Task: estimate the r2SCAN ΔSCF on r2SCAN+rVV10 geometries result for a surface Co atom (bonded to 9 Co, and to N of the adsorbate; 0.2 Å above the adsorbate-free surface's top heavy atom) beside the adsorbed product of the step aniline → NHPh* + H* (aniline dissociates at a bond to H) on bare Co(0001) (coverage 1.19 per nm²) (remark: its lab check passed, but had no case like this; its calibration, in a metal, may not carry over; the product may have lower forms; about the mean of a spin-split line).
Answer: core-level Co 2p3/2 binding energy (from the Fermi level, calibrated to one measured line) 778.43 eV

Task: estimate the r2SCAN ΔSCF on r2SCAN+rVV10 geometries result for a surface Co atom (bonded to 7 Si, and to Cl of the adsorbate; 0.5 Å below the adsorbate-free surface's top heavy atom; one of 2 alike) beside reacted SiCl4 (split into Cl2Si (on Co) and 2 × Cl (on Co and Si)) on (111)-oriented CoSi<sub>2</sub> with a bare surface ending in the atomic planes Si, Co, Si (areal coverage of 0.91 per square nanometer) (remark: its lab check passed, but had no case like this; its calibration, in a metal, may not carry over; other products may be lower).
Answer: core-level Co 2p3/2 binding energy (from the Fermi level, calibrated to one measured line) 778.30 eV